At the PBEsol ΔSCF on r2SCAN+rVV10 geometries level, a Hf atom (in C6H19HfN3; bonded to 3 N, and to 3 O of the surface) of reacted Hf(NMe2)4 (split into C6H19HfN3 (with H from the slab, on Hf and O) and C2H7N (with H from the slab, with no bond to the surface)) on hydroxylated (1̄11) surface of monoclinic HfO₂ (2.3 terminal OH/nm², 2.3 bridging OH/nm², 2.3 H₂O/nm²) (0.76 nm⁻² coverage) (remark: its lab check passed, but had no case like this; its calibration, in a metal, may not carry over; other products may be lower; less sure for a transition metal in a compound) shows a Hf 4f7/2 core-level binding energy (CLBE, from the surface's pre-adsorption vacuum level, aligned to one measured peak) of 20.42 eV.

According to ωB97M-V/SMD//B3LYP-D4, aqueous-phase OH⁻ attack cleaving the Hf–N linkage of the HfF₃-NH₂ cluster representing an oxidized hafnium nitride surface (3 extra explicit H2O, [etchant] = 1 M, hydrolysis pathway) (remark: this method missed its lab check; includes the metal's uptake of water; the metal may hold too few waters) has an electronic energy of the entrance-channel complex relative to the separated-reactant asymptote of -279.6 kJ/mol, a ZPE-uncorrected electronic energy of the Hf–N scission saddle point relative to the separated-reactant limit of -239.2 kJ/mol and an electronic energy ΔE of the product complex referenced to the free reactants of -273.4 kJ/mol.

At the r2SCAN+rVV10//rev-vdW-DF2 level, H₂* → 2 H* on Cp-precovered Ir(111) (1.2 Cp/nm²) (supercell area of 1.61 nm²) (remark: the same calculation in rev-vdW-DF2 missed its lab check on clean surfaces' barriers; the saddle is mainly another motion than the bond's breaking; the clean surface's cell may differ in width; the clean surface's value is doubtful) shows a ΔΔE_TS (covered − clean, each vs. gas phase) of 0.07 eV.

At the dielectric-dependent range-separated hybrid r2SCAN level, an adatom of H on free-standing monolayer WSe2 (2H) under 2% biaxial compression shows a most stable charge state for EF at midgap of 0.00 e, a most positive stable charge state of 1 e and a lowest thermodynamically stable charge state of -1 e.

At the HSE06 level, a Hf atom (bonded to 6 O at 2.06 to 2.30 Å; 2.1 Å from the defect's centre; 4.0 Å into the orthorhombic Hf0.5Zr0.5O2 from the interface) at an O vacancy (charge -2; 4.5 Å into the orthorhombic Hf0.5Zr0.5O2 from the interface) in a stack of orthorhombic Hf₀.₅Zr₀.₅O₂(100) slab supported on non-crystalline SiO₂ (remark: one small model of the interface; the alloy is an ordered stand-in) shows a ground-state Hf partial charge from intrinsic atomic orbitals of 1.30 e.

According to r2SCAN molecular dynamics, the recoil ejection of SiCl2 from the surface of clean Si(100)-p(2×2) buckled-dimer surface after addition of 8.5 Cl atoms per nm² (6.226 eV center-of-mass recoil of SiCl₂ along the outward normal, with its Si atom 3.57 Å below the highest atom and 2 Si-Si bonds to the substrate, cell area 1.18 nm², T = 0 K, one trajectory) has a SiCl₂ height at 15.65 fs relative to its initial position of 0.53 Å, a SiCl₂ height at 32.38 fs relative to its initial position of 1.02 Å, a SiCl₂ height at 56.02 fs relative to its initial position of 1.55 Å, a SiCl₂ height at 91.79 fs relative to its initial position of 2.00 Å, a SiCl₂ height at 203.08 fs relative to its initial position of 2.51 Å and a SiCl₂ height at 310.4 fs relative to its initial position of 3.02 Å.

At the PBEsol level, the solute element Zn at the (111)-oriented free surface of Cu (space group Fm3̄m) (Zn adatom at an hcp hollow site on the terrace, unreconstructed vicinal (557) surface, A-type steps, terrace width 12.4 Å, one Zn per 7.6 Å of step length) (remark: converged only to about 0.04 eV) shows a ΔΦ relative to the clean surface of -0.31 eV.

According to r²SCAN, substitutional F at the O site in a-InGaZnO with In:Ga:Zn = 1:3:6 (O site originally coordinated by Ga (1.87 Å) and three Zn (1.97, 2.05 and 2.05 Å)) (remark: a learned potential made the glass; not checked against measurements; one site in one model; includes a lasting rearrangement of the glass) has a Fermi level, counted upwards from the conduction band minimum, at which the ion takes two electrons and parts into a neutral O vacancy and a distant ion (charge +1) of 0.69 eV.

According to rev-vdW-DF2, an ordered monolayer of the thiol C4H10S (R-SH → RS* + ½ H2, R = butyl) on unmodified NiAl (110) surface (4.33 molecules/nm², 1 per cell) has a number of tail bonds in the gauche conformation of 0 per cell, an avg. no. of bonds to substrate of 2 per molecule, a S(molecule)–Ni(surface) bond length of 2.27 Å and a S(molecule)–Al(surface) bond length of 2.35 Å.

At the r²SCAN level, MgZnO2 (Pmc21) with Nb on 6.25% of the Zn sites (1.3×10²¹ cm⁻³) (ordered alloy, periodic array of neutral dopants, at the undoped r2SCAN lattice, no spin-orbit coupling) (remark: not checked against measurements) shows an average energy above EV of the second-lowest majority-spin Nb d-derived level in the CB of 5.06 eV, an E − EV at the bottom of the second-lowest majority-spin Nb d conduction-band level of 4.86 eV, an E_top(second-lowest Nb d level, majority spin, in CB) − E_VBM of 5.55 eV, an electron occupancy of the next-to-lowest majority-spin Nb d level lying in the conduction band of 0.0 % and a fraction of the second-lowest majority-spin Nb d conduction-band state localized on Nb of 60 %.

At the r2SCAN+rVV10 level, a loss peak (mostly the O-H stretch of weakly hydrogen-bonded OH bonded to Si; the higher in wavenumber of 2 such) in the infrared difference spectrum (after less before, reacting groups only, field normal to the surface, 20 cm-1 line width) of the step O-SiMe3* + ZrCl4 → O-ZrCl3* + SiMe3Cl (earlier: SiMe3(NMe2) binds at O-H and loses NMe2 as HNMe2) on (101) surface of α-cristobalite SiO₂ with 4.9 Q³ silanols/nm² (1.6 nm² surface cell) (remark: such values missed their lab check in r2SCAN+rVV10; the product may have lower forms) shows a harmonic normal-mode frequency of 3744 1/cm.

According to DD-r2SCAN, the fluorine-hydrogen pair (F_O–Hᵢ) in HfZrO₄ (space group Pc) (O position, neighbour shell 1 Hf + 2 Zr averaging 2.11 Å, spin moment 0 μB at q = +2, 1 μB at q = +1) (remark: one charge is never the lowest (negative U); the pair isn't bound at some charges) has a ΔQ (+2/+1) of 2.03 amu^½ Å and a largest atom displacement on changing charge state, +2/+1 of 0.19 Å.

At the PBEsol ΔSCF on HSE06 geometries level, an N atom (bonded to 1 H at 1.03 Å and 3 Si at 1.86 to 1.96 Å; bonded to the added H; 1.2 Å into the amorphous SiO2 from the interface at the Si face (0001) of 4H-SiC) at interstitial H (charge +1; 1.4 Å into the amorphous SiO2 from the interface at the Si face (0001) of 4H-SiC) in a stack of nitrided SiO₂ on the 4H-SiC{0001} faces (remark: atoms' shifts narrowly missed their lab check; one small model of the interface) shows a defect-induced shift in the N 1s binding energy of the same atom of 2.46 eV, an initial-state contribution to the N 1s core-level shift relative to the same atom without the defect of 2.38 eV and a ΔEB^final(N 1s), screening term only, vs. the same atom without the defect of 0.08 eV.

According to harmonic transition-state theory on RPBE//rev-vdW-DF2, HCOOH(ads) → COOH(ads) + H(ads) on the Rh(100) surface has a log10 of the forward rate coefficient in s⁻¹ at 200 °C of 6.6, a log10 of the forward rate coefficient in s⁻¹ at 300 °C of 7.4, a log10 of the forward rate coefficient in s⁻¹ at 400 °C of 8.0, a log10 of the backward rate constant in site⁻¹ s⁻¹ at 300 °C and unit coverages of 4.0 and a log10 of the probability of reaction per surface impingement from the gas at 300 °C of -7.5.

At the DD-PBE0 on HSE06 geometries level, the carbon-tin pair (C_O–Sn_Ga) in beta-Ga₂O₃ (charge 0, spin 1/2, on the Ga site with 6 O at a mean 2.00 Å and the O site with 3 Ga at a mean 1.87 Å, about Cs symmetry, nucleus: Ga with 6 O at 1.95 to 2.11 Å, 3.36 Å from the atom with the most spin) (remark: this charge is never the stable one; the isotropic part lacks core polarization) shows a Fermi contact term for ⁶⁹Ga of -8.04 MHz and an anisotropic part (A∥ − a_iso)/2 of the ⁶⁹Ga hyperfine interaction of 0.35 MHz.

According to transition-state theory on ωB97M-V//r2SCAN+rVV10, the ligand transfer F* + B(CH3)3 → CH3* + BF(CH3)2, which hands CH3 to a top Al atom (originally bonded to 5 F) on non-crystalline AlF₃ (1.39 nm² supercell) (remark: r2SCAN+rVV10 missed its lab check on barriers; a higher saddle may lie on the way; one site of one small amorphous model) has a log10 of the reaction rate per free site (s⁻¹) from the gas at 1 Torr and 150 °C of -5.5, a log10 of the reaction rate per free site (s⁻¹) from the gas at 1 Torr and 250 °C of -4.4, a log10 of the reaction rate per free site (s⁻¹) from the gas at 1 Torr and 350 °C of -3.7, a log10 k_ads→TS (s⁻¹) at 150 °C, adsorbed state as reactant of 0.2, a log10 k_ads→TS (s⁻¹) at 250 °C, adsorbed state as reactant of 2.4 and a log10 k_ads→TS (s⁻¹) at 350 °C, adsorbed state as reactant of 4.0.

According to r2SCAN+rVV10, the band of the umbrella of CH3 bonded to Si (3 modes per cell) at the reacting site after the step O-H* + SiMe3(NMe2) → O-SiMe3* + HNMe2 on O-terminated TiN(111) (a full O layer at the next N sites) with H on 1/3 of the O atoms (0.9 nm² surface cell) (remark: such values missed their lab check in r2SCAN+rVV10; an idealized termination; the product may have lower forms) has an intensity-weighted mean harmonic frequency of 1266 1/cm and a harmonic frequency with H replaced by D of 995 1/cm.

At the r²SCAN level, the tantalum-vacancy pair (Ta_Sn–V_Sn) in rutile SnO₂ (most favourable atomic arrangement for each defect charge) (remark: not checked against measurements) shows a (3-/2-) level relative to the valence band maximum of 1.23 eV, a pressure derivative of the (-2/-3) level position above the valence-band maximum of 10 meV/GPa and a linear pressure coefficient of E_CBM − ε(-2/-3) of 44 meV/GPa.

At the HSE06 on r2SCAN geometries level, an O atom (bonded to 2 In and 1 Zn; to 2 In and 2 Zn without the defect; 2.32 Å from the defect) at an O vacancy with one H 4.0 Å away (charge -1; as H on metal; the missing O was bonded to 2 In and 1 Ga; the metals nearest to the vacant site are Zn at 1.7 Å, In at 2.0 Å, In at 2.5 Å, Zn at 3.0 Å and Ga at 3.5 Å) in a-InGaZnO₄ cooled at a rate of 270 × 10¹² K/s (remark: such values missed their lab check; a learned potential made the glass; it may ionize in a larger cell; metals trap two of the electrons, and in HSE06 such forms are almost never as stable as charge +1) shows a ¹⁷O quadrupole coupling C_Q (eQV_zz/h) of 6.66 MHz.

At the HSE06 on r2SCAN+rVV10 geometries level, layered hexagonal (held flat) Al0.75Sc0.25N with Zn on 8.33% of the cation sites and Hf on 8.33% of the cation sites (stress-free, one quasi-random Al28Sc12Hf4Zn4N48 cell) (remark: not checked against measurements) shows a valence-band-edge shift from the wurtzite phase, referenced to the anions of 0.64 eV and a conduction band edge position relative to the wurtzite conduction band edge, aligned at the anions of -0.13 eV.

At the PBEsol level, cleavage through a sheet of Cr on Co sites in the (0001) plane of Co (space group P63/mmc) (4.78 Cr per nm² or 1 per 4 primitive cells of the plane, neutral cell, cut between atomic planes 1.98 Å apart) (remark: this method missed its lab check) shows a change in relaxed cleavage energy per chromium atom (energy of segregation from the crystal to the cleaved surface, negative means embrittlement) of 0.24 eV and a relative change in relaxed work of separation with respect to the pure crystal of 3.6 %.

At the HSE06 on r2SCAN geometries level, a Ga atom (bonded to 5 O; 3.08 Å from the defect) at interstitial H (charge +1; as a hydroxyl; nearest metals Ga at 2.4 Å, Zn at 2.5 Å, Ga at 2.8 Å, Zn at 2.9 Å and Ga at 3.1 Å) in amorphous indium gallium zinc oxide with an atomic ratio of In:Ga:Zn = 3:2:1 (remark: such values missed their lab check; a learned potential made the glass) shows a C_Q (e²qQ/h) of ⁷¹Ga of 6.0 MHz.

According to ωB97X-D3(BJ), the reactant complex of the gas-phase ligand exchange NiCp(NO) + AlCl3 → NiCl(NO) + AlCpCl2 (singlet state) (remark: spin-contaminated) has a distance between the Ni and C atoms whose bond is broken in the reaction of 2.04 Å, a Mayer bond order of the Ni–C bond broken in the reaction of 2.02, a distance between the Al and Cl atoms whose bond is broken in the reaction of 2.20 Å, a Mayer bond order of the Al–Cl bond broken in the reaction of 0.85, a Ni–Cl distance (bond formed in the reaction) of 2.31 Å and a Mayer bond order of the new Ni–Cl bond made by the reaction of 0.51.

At the r²SCAN level, an O atom (bonded to 2 In and 1 Zn; to 2 In and 2 Zn without the defect; 2.67 Å from the defect) at an O vacancy holding two H (charge +2; as one H on metal and a hydroxyl; the missing O was bonded to 1 In, 1 Ga and 2 Zn; nearest metals Ga at 1.9 Å, Zn at 2.0 Å, In at 2.6 Å, Ga at 3.3 Å and Zn at 3.5 Å) in amorphous indium gallium zinc oxide with an atomic ratio of In:Ga:Zn = 1:1:4 (remark: such values missed their lab check; a learned potential made the glass; the structure isn't a minimum in HSE06) shows a ¹⁷O quadrupole coupling C_Q (eQV_zz/h) of 5.29 MHz and an EFG asymmetry parameter η of 0.74.

At the r2SCAN+rVV10 level, methanol on clean Re(0001) (molecular adsorption, coverage 0.95 nm⁻²) shows a deformation energy of the surface of 0.05 eV, a deformation energy of the adsorbate of 0.02 eV, an interaction energy of adsorbate and substrate frozen in their adsorbed geometries of -0.96 eV, a change in nonlocal dispersion energy on adsorption of -0.26 eV, a change in zero-point energy upon adsorption of 0.05 eV and a harmonic wavenumber of the highest-frequency adsorbate mode of 3695 1/cm.

At the rev-vdW-DF2//r2SCAN+rVV10 level, the reaction N(surface) + 3/2 F2(g) → 3 F(surface) + 1/2 N2(g) on AlN(0001), with three F for every four top Al atoms, after replacing 3.0 N per nm² by 3 F each (1.00 nm² cell) (remark: not checked against measurements; a rebuilt layer, which a real surface needn't reach; the polar slab has an unscreened field) shows a mean energy change of the reaction on going from zero to this coverage of -11.51 eV.

At the PBEsol level, InAs (space group F4̄3m) (shear plane (110), shear direction [11̄0], remaining stresses zero) shows a true shear stress at a shear strain of 21% of 2.98 GPa, a true shear stress at a shear strain of 24.5% of 3.26 GPa, a true shear stress at a shear strain of 28% of 3.48 GPa, a true shear stress at a shear strain of 31.5% of 3.59 GPa, a true shear stress at a shear strain of 35% of 3.58 GPa and a true shear stress at a shear strain of 38.5% of 3.52 GPa.

According to PBEsol on rescaled r2SCAN geometries, an isolated 0.55 nm thick (001) slab of ZrSi₂ (space group Cmcm) (number of atomic layers N = 3) has a density of states at the Fermi level of 0.491 states/(eV atom).

According to PBEsol, Sᵢ diffusion in zinc-blende SiC (path: the lowest for long-range travel, charge 0) (remark: depends on the cell's size; not checked against measurements) has a lowest eigenvalue of the saddle-point elastic dipole tensor relative to the orientation-averaged ground state (positive for lattice expansion) of -13.7 eV, an intermediate principal value of the saddle-point elastic dipole tensor relative to the orientation-averaged ground state (positive = expansive) of 7.1 eV and a max. principal value of the migration dipole tensor, transition state minus orientational average of the ground state (> 0 for expansion) of 9.7 eV.

According to ωB97X-D3(BJ), gaseous Co(MeCp)(C4H6)⁻ (doublet, rearranged, anion of: (butadiene)(methylcyclopentadienyl)cobalt) (remark: a ground state's spin is unsure) has a shortest Co–C interatomic distance of 1.962 Å.

At the r²SCAN level, an O vacancy with added N near the interface of amorphous SiO2 on amorphous InGaZnO4 (model 2) (0.5 Å into the amorphous SiO2 from interface 2) (remark: one site in one model; one charge is only metastable; includes a wider rearrangement of the stack; an unsure charge correction; the same calculation in HSE06 missed its lab check) shows a trap energy ET − EV for the +4/+3 transition, with respect to the a-InGaZnO₄ valence band of -0.18 eV.

At the LAK ΔSCF on r2SCAN geometries level, an O atom (neighbours Ga at 1.98 Å (which has 5 O), Ga at 1.99 Å (5 O), In at 2.08 Å (4 O)) in a-In-Ga-O (cation ratio In:Ga = 1:5) (melt-quench model no. 7, without defects) (remark: not checked against measurements; a learned potential made the glass) shows an O 1s chemical shift in binding energy, referenced to the average of all O sites in the defect-free film of -0.84 eV.